## VNi₉Sn₂ (space group No. 123)
r²SCAN results
mean Bader atomic volume of vanadium: 9.2 Å3
mean Bader atomic volume of nickel: 11.7 Å3
mean Bader atomic volume of tin: 14.8 Å3